First-principles data

Compound	Space group	Method	⟨d_NN⟩ (Na site, 6-fold coordination) [angstrom]
NaC2O2	C2/m, #12	DFT-PBEsol	2.450